formula  case  functional  result
lithium niobate-type MgTiO3  (11-20)-oriented surface, 10.1 Å film  LDA+U  electron affinity (EA) 3.87 eV
Fe2CoPdNi2  (100) thin film, about 11 Å thick (on the ordered crystal's own axes), with Ir for the outermost Ni  HSE12s  density of states within about 0.2 eV of the Fermi energy 0.284 states/eV per atom; spin polarisation in the vicinity of the Fermi level -18.64 %; maximum atom-resolved spin moment 3.539 μ_B